First-principles data

compound  symmetry  system  expt.  method  result
Sc4Ge2O4Te  I4/mmm  -  -  r2SCAN meta-GGA  volumetric mass density 4.91 g/cc; signed distance to the hull of all other phases (positive above) 70 meV/atom; cohesive energy 6.00 eV atom⁻¹; N(EF) 0.10 per eV per atom
bismuth aluminum sulfide BiAl2S4  P4/nnc  -  -  r2SCAN+rVV10  heat of formation -1.03 eV atom⁻¹
CuBe2BS4  I-4  temperature: 300  -  HSE06 hybrid DFT  largest eigenvalue of the κl tensor at 300 K (HSE06 + BTE) 24.43 W m⁻¹ K⁻¹; Tr(κL)/3 of the isotope-pure crystal at 300 K from the phonon Boltzmann equation with HSE06 23.56 W m⁻¹ K⁻¹; four-phonon scattering fraction for heat-carrying phonons at 300 K (BTE, HSE06) 5.2 %; thermal-conductivity-weighted median phonon mean free path at 300 K from HSE06 BTE calculations 488.0 nm; lattice thermal conductivity κa at 300 K (Boltzmann transport, HSE06 hybrid functional) 24.43 W m⁻¹ K⁻¹; lattice thermal conductivity along the b axis at 300 K from the Boltzmann transport equation with HSE06 24.43 W m⁻¹ K⁻¹
Sr9HO8  I4/mmm  -  -  r2SCAN+rVV10  magnetic moment per atom 0.00 μB per atom
chalcopyrite cadmium silicon arsenide  I-42d  carriers: holes  -  HSE06 with spin-orbit coupling where it matters, at 300 K  HSE06 hole DOS mass 0.29 m_e
zinc platinum oxide ZnPt2O3  I-4m2  temperature: 300  -  r2SCAN meta-GGA  LTC in the direction of easiest heat flow at 300 K from the phonon Boltzmann equation at the r2SCAN level 45.65 W m⁻¹ K⁻¹; direction-averaged phonon thermal conductivity of the isotopically pure crystal at 300 K from the Boltzmann transport equation with r2SCAN 37.57 W m⁻¹ K⁻¹; fractional four-phonon contribution to the inverse lifetime of heat-carrying phonons at 300 K from Boltzmann transport theory at the r2SCAN level 8.1 %; Λ50 at 300 K (phonon BTE, r2SCAN) 70.4 nm; κ_lat along the a axis at 300 K from the phonon Boltzmann equation in r2SCAN 45.65 W m⁻¹ K⁻¹; κph(300 K) parallel to b from the Peierls–Boltzmann equation at the r²SCAN level 45.65 W m⁻¹ K⁻¹
Ti6Ru6AsP5  P-62m  -  -  r2SCAN+rVV10  shear modulus G 107 GPa; Young modulus 280 GPa
vanadium dioxide  P2_1/c  -  VO2 (alpha, monoclinic, P21/c): formation enthalpy -717.6 kJ/mol (298 K)  r2SCAN meta-GGA  heat of formation -2.62 eV atom⁻¹